| crystal | system | theory | remark | infrared intensity (per cell, field normal to the surface) [km/mol] |
|---|---|---|---|---|
| Si(111):F with one F on every atop site | band of the Si-F stretch of F bonded to Si (one mode per cell), cell area 1.2 nm² | rev-vdW-DF2 | not checked against measurements; an idealized termination | 220 |
| OH-terminated α-cristobalite SiO₂(101) with 4.9 single Si-OH groups per nm² | band of the Si-O stretch of O bonded to Mo and Si (mixed with the Mo-O stretch of O bonded to Mo and Si; motion of the slab's own bonds; one mode per cell) at the reacting site after the step O-H* + MoOCl4 → O-MoOCl3* + HCl, cell area 1.6 nm² | DFT-PBEsol | not checked against measurements; the product may have lower forms | 440 |